formula & system & theory & remark & initial-state indium 1s core-electron binding energy minus its mean value in the film without defects [eV] & initial-state In 1s core-level shift (CLS) from the same atom's binding energy in the pristine structure [eV] \\
\hline
am-InGaZnO$_{4}$ & In atom (bonded to 5 O; 3.55 Å from the defect) at interstitial H (charge -1; as H on metal; nearest metals Zn at 1.7 Å, In at 1.8 Å, Ga at 2.9 Å, Zn at 3.0 Å and In at 3.2 Å) & DFT (r2SCAN) & not checked against measurements; a learned potential made the glass; usually not the lowest form at this charge; includes a lasting rearrangement of the glass; without the cell's charged background, about 0.2 eV higher per unit of positive charge; with the core hole its sign may differ & 0.31 & 0.00 \\
amorphous phase of In-Ga-Zn-O with 2:1:1 cation stoichiometry & In atom (bonded to 5 O; 3.48 Å from the defect) at interstitial H (charge +1; as a hydroxyl; nearest metals Ga at 2.4 Å, In at 2.7 Å, In at 2.8 Å, Ga at 2.9 Å and Zn at 3.0 Å) & DFT (r2SCAN) & not checked against measurements; a learned potential made the glass; without the cell's charged background, about 0.2 eV higher per unit of positive charge; with the core hole its sign may differ & 0.18 & 0.09 \\